Simulation summary

Formula, Space group, Case, Method, Remark, Result
Nb3WSi2C6, "P3m1, No. 156", -, HSE06, -, D(E) averaged from about 0.4 eV below to about 0.4 eV above EF 0.316 states/eV per atom
Zr5Ge3, "P6_3/mcm, No. 193", -, HSE12s, -, D(E) averaged from about 0.4 eV below to about 0.4 eV above EF 0.384 states/eV per atom
SrAgSi, "P6_3/mmc, No. 194", "neutral C in an interstitial position, 24-atom supercell", HSE06, -, D(E) averaged from about 0.4 eV below to about 0.4 eV above EF 0.472 states/eV per atom
Ba4Cu3O6Se, "Im-3m, No. 229", "neutral Se antisite on the Cu site, 28-atom supercell", LDA, -, D(E) averaged from about 0.4 eV below to about 0.4 eV above EF 0.176 states/eV per atom
Ta2BSe2, -, "S substituting for Se in a sheet, 1 in 14", r²SCAN, -, D(E) averaged from about 0.4 eV below to about 0.4 eV above EF 0.302 states/eV per atom
SrAg3Ga2, "P-1, No. 2", "neutral C in an interstitial position, 24-atom supercell", HSE06, -, D(E) averaged from about 0.4 eV below to about 0.4 eV above EF 0.349 states/eV per atom
Pt7Cu, "Fm-3m, No. 225", "Ir incorporated on the Pt sublattice (next to 12 Pt), 1 in every 28 substituted", HSE12, -, D(E) averaged from about 0.4 eV below to about 0.4 eV above EF 0.742 states/eV per atom
MnRu2As, "P4/mmm, No. 123", -, r²SCAN, -, D(E) averaged from about 0.4 eV below to about 0.4 eV above EF 0.518 states/eV per atom; spin polarisation in the vicinity of the Fermi level 65.75 %; maximum site-projected spin moment 3.630 μB
Y3Co3In, "Cmcm, No. 63", "neutral Y antisite on the Co site (next to 1 Co), 42-atom supercell", r²SCAN+rVV10, -, D(E) averaged from about 0.4 eV below to about 0.4 eV above EF 0.787 states/eV per atom; spin polarisation in the vicinity of the Fermi level -24.14 %; net spin magnetization integrated over the cell 13.61 μB; maximum site-projected spin moment 1.650 μB
theta-Al2Cu, "I4/mcm, No. 140", -, vdW-DF2, -, D(E) averaged from about 0.4 eV below to about 0.4 eV above EF 0.334 states/eV per atom
TiVS4, I41md, -, r²SCAN, -, D(E) averaged from about 0.4 eV below to about 0.4 eV above EF 0.598 states/eV per atom
Ta2Sn, "I4/mmm, No. 139", "Ti incorporated on the Ta sublattice, 1 in every 18 substituted", r²SCAN, -, D(E) averaged from about 0.4 eV below to about 0.4 eV above EF 0.461 states/eV per atom
AuAl, "Pnma, No. 62", "Fe incorporated on the Au sublattice, 6.25% Fe doping", PBEsol, -, D(E) averaged from about 0.4 eV below to about 0.4 eV above EF 0.265 states/eV per atom; spin polarisation in the vicinity of the Fermi level -13.04 %; maximum site-projected spin moment 1.260 μB
Hf2Cr3Si, "P6_3/mmc, No. 194", -, AM05, -, D(E) averaged from about 0.4 eV below to about 0.4 eV above EF 0.922 states/eV per atom
ZrPtSi2, P21/m, "neutral Si interstitial, 32-atom cell", PBEsol, -, D(E) averaged from about 0.4 eV below to about 0.4 eV above EF 0.329 states/eV per atom
Fe6Co4PtNi, P4mm, "Al substituting for Co (site 3 of 4), 25% Al", r²SCAN, -, D(E) averaged from about 0.4 eV below to about 0.4 eV above EF 0.603 states/eV per atom; spin polarisation in the vicinity of the Fermi level -52.67 %; net spin magnetization integrated over the cell 23.67 μB; maximum site-projected spin moment 3.236 μB
ZrPd2Cu, "Pmmn, No. 59", "Ta incorporated on the Zr sublattice, 1 in every 8 substituted", MS0, -, D(E) averaged from about 0.4 eV below to about 0.4 eV above EF 0.400 states/eV per atom
Cu3SbS4, "Pmn2_1, No. 31", "P incorporated on the S sublattice (site 2 of 3), 1 in every 16 substituted", PBEsol, -, D(E) averaged from about 0.4 eV below to about 0.4 eV above EF 0.346 states/eV per atom
VSiC2, "P3m1, No. 156", "Bi incorporated on the Si sublattice (site 2 of 3), 1 in every 12 substituted", r²SCAN+D3(BJ)+SOC, -, D(E) averaged from about 0.4 eV below to about 0.4 eV above EF 0.360 states/eV per atom
YFeGe2, "R-3m, No. 166", -, HISS, not the ground state, D(E) averaged from about 0.4 eV below to about 0.4 eV above EF 0.281 states/eV per atom; spin polarisation in the vicinity of the Fermi level -20.50 %; maximum site-projected spin moment 2.965 μB
YLu3Si4, "Cm, No. 8", -, r²SCAN+SOC, -, D(E) averaged from about 0.4 eV below to about 0.4 eV above EF 0.442 states/eV per atom; mixing energy relative to YSi and LuSi in the Cmcm structure 8.362 meV atom⁻¹
Ni3Si4, "R-3m, No. 166", -, rev-vdW-DF2, -, D(E) averaged from about 0.4 eV below to about 0.4 eV above EF 0.312 states/eV per atom
Hf2TiNi, P4/mmm, -, r²SCAN, -, D(E) averaged from about 0.4 eV below to about 0.4 eV above EF 1.056 states/eV per atom
TaVSi2As2, "P4mm, No. 99", "neutral Si-site vacancy, 24-atom supercell", PBEsol, -, D(E) averaged from about 0.4 eV below to about 0.4 eV above EF 0.407 states/eV per atom